formula, symmetry, theory, remark, result
Pnma YF₃ (101)/P6₃/mmc YSF (0001) junction, -, r2SCAN+rVV10 with HSE06 band edges, -, band offset VBM(film) − VBM(substrate) -3.80 eV; band offset CBM(film) − CBM(substrate) 2.98 eV
Ge/Ge₀.₁₈₇₅Si₀.₈₁₂₅ heterostructure on Si₀.₃₇₅Ge₀.₆₂₅(110), -, HSE06 with spin–orbit coupling, -, band offset CBM(second layer) − CBM(first layer) -0.310 eV; band offset VBM(first layer) − VBM(second layer) 0.660 eV; computed Eg(first layer) 0.602 eV; computed Eg(second layer) 0.952 eV
Fm3̄m Ag (111)/Fm3̄m Ni (111) interface, -, r2SCAN+rVV10, -, work of separation (WoS) 2.82 J/m2; shortest nearest-neighbor distance across the interface 2.50 Å; contact potential difference -0.422 eV
rhombohedral NaPaN₂, R3̄m, r²SCAN, -, net magnetic moment μ 0.00 Bohr magnetons per atom
orthorhombic HfNF, C222₁, r²SCAN, -, density 8.96 g/cc; energy relative to competing phases -54 meV atom⁻¹; E_coh 6.89 eV/atom
Pnma Ni₂Si (001)/Fm3̄m CdF₂ (111) interface, -, r2SCAN+rVV10, this method failed a lab check: work of separation, work of separation (WoS) 0.892 J/m2
monolayer Sb2Te3 on In(001), -, r2SCAN+rVV10, -, unrelaxed interfacial cleavage energy 0.432 J/m2; interlayer distance 3.05 Å; WF of the contact 4.09 eV; E_vac(with sheet) − E_vac(without sheet) 0.162 eV
F4̄3m BAs (110)/P2₁3 OsSi (110) interface, -, r2SCAN+rVV10, -, work of separation (WoS) 2.50 J/m2; shortest nearest-neighbor distance across the interface 1.99 Å; interface dipole Δ -0.779 eV
F4̄3m ZnTe (110)/P3₁21 Te (101̄0) junction, -, r2SCAN+rVV10 with HSE06 band edges, -, band offset VBM(film) − VBM(substrate) -0.169 eV; band offset CBM(film) − CBM(substrate) 1.45 eV
I4̄2d CuBSe₂ (101)/I4mm BaSrTi₂O₆ (100) [perovskite (110)] interface, -, r2SCAN+rVV10, -, work of separation (WoS) 0.633 J/m2; shortest nearest-neighbor distance across the interface 1.36 Å; interface dipole Δ 1.26 eV
Cd/SiGe (110) stack, -, r2SCAN with HSE06 band edges, -, Ec − EF at the interface 0.859 eV; EF − Ev at the interface 0.175 eV
NiGa/InAs (100) stack, -, r2SCAN with HSE06 band edges, this method failed a lab check: a barrier's change between two contacts on one III–V crystal; this method failed a lab check: a barrier's change between two nitrides or other such compounds on Si or Ge, Ec − EF at the interface -0.122 eV; EF − Ev at the interface 0.372 eV